Crystal & Symmetry & System & Method & Remark & Zero-phonon transition energy for electron capture by the q = +1 defect [eV] & Relaxation energy E$_{rel}$ (electron capture, initial charge +1) [eV] & Average vibrational quantum for electron capture by a centre of charge +1 [meV] & Classical barrier for nonradiative electron capture in the +1 charge state [eV] \\
\hline
HgCd$_2$Se$_3$ & Cc & Se antisite on the Cd site (Se$_{\mathrm{Cd}}$), site 4a at 0.5 0.08 0.5 & r2SCAN+rVV10 with HSE06 band edges & further charges may be stable & 0.50 & 0.46 & 18 & 0.00 \\